First-principles data

Within DFT-r2SCAN, BiNiO₃ (bismuth nickelate) (P2₁/c) is found to have a cell volume per atom of 11.2 Å³/atom.

orthorhombic MgSiN2 (Pna21) was studied in an optimally tuned hybrid (PBE-based), where its calculated lowest direct band gap minus fundamental band gap from the optimally tuned hybrid equals 0.46 eV, its tuned short-range exact-exchange admixture equals 28.7 % and its position variance ⟨r²⟩ − ⟨r⟩² of the tuning Wannier function equals 1.31 Å².

breyite (calcium metasilicate) (P-1) was studied in derived from diffusion Monte Carlo on cohesion (with LDA's fixed nodes) and from the RPA on formation and cohesion (on r²SCAN's orbitals), where its RPA underestimation of the cohesive energy equals 0.31 eV per atom.

Within DFT-r2SCAN, LiBO₂ (lithium metaborate) (I-42d) is found to have a crystal density of 2.90 g/cm3, a decomposition energy (negative if stable) of -25 meV/atom and a cohesive energy (E_coh) of 5.92 eV per atom. In the lab, LiBO2 (P21/c) shows a density of 2.18 g/cm³.